Calculated properties

When Fe5Pt4Ni in Pmmm is calculated with AM05, the net magnetic moment is 1.61 μB per atom. We ran DFT-PBEsol on Ni3RhPt4 in I4/mmm, #139 and found that its net magnetic moment is 0.41 μB per atom. When C14H24CoN2O15P4 in C2/c is calculated with r2SCAN+rVV10, the net magnetic moment is 0.05 μB per atom. When Fe6InSi in P-6m2 is calculated with DFT (LDA), the net magnetic moment is 1.49 μB per atom. When MoIn2SbO8 in Cmmm, #65 is calculated with DFT-PBEsol, the net magnetic moment is 0.08 μB per atom. We ran BEEF-vdW on Rh3Co13 in Cmm2, #35 and found that its net magnetic moment is 1.44 μB per atom. We ran DFT-HSE06 on MnNi2In3 in P4/mmm (at 1.5 GPa) and found that its net magnetic moment is 0.00 μB per atom. When Ag2CoGeSe4 in Pmn21, #31 (spins up-down-up-down) is calculated with DFT-PBEsol, the net magnetic moment is 0.00 μB per atom. When BaCaMn4As4 in Pm, #6 (+2% biaxial strain in the (001) plane, other dimensions held) is calculated with DFT-r2SCAN, the net magnetic moment is 0.00 μB per atom. When TaNb2Cr2N5 in Imm2, #44 (at 10 GPa) is calculated with HISS, the net magnetic moment is 0.47 μB per atom. When uranium nitride chloride (UNCl) in P4/nmm, #129 (+3% uniaxial strain along [001]) is calculated with DFT-r2SCAN, the net magnetic moment is 0.67 μB per atom. When V2RhS4Se2 in P3m1, #156 is calculated with rev-vdW-DF2, the net magnetic moment is 0.15 μB per atom.